crystal; space group; case; method; result
B3As2Sb; P3m1; -0.8% uniaxial strain along [0001]; DFT (PBE); computed smallest direct gap 1.456 eV
HfNF; F-43m; -; DFT (PBE); mean electron effective mass 1.11 electron masses
NbMoSe4; -; sheet, +2.25% biaxial strain in its plane; DFT-LDA; computed band gap 0.00 eV
ScTaO4; P-4m2; -; MACE-MPA-0+D3(BJ) (machine-learned potential); lowest optical phonon at the zone centre (negative if imaginary) -104.0 cm⁻¹
TiReS2Te2; P-6m2; -; DFT-LDA; net magnetic moment 0.02 μB per atom
InGa2P3; P3m1; P = 1.5 GPa; PET-OMAD-S (machine-learned potential); volume 21.4 Å³ per atom
cristobalite-type BPO4; -; [100] axis strained uniaxially by +1%; DFT (PBEsol); computed smallest direct gap 7.642 eV
Sn2Sb2SeTe4; Cm; -; DFT (PBE); formation energy -0.18 eV per atom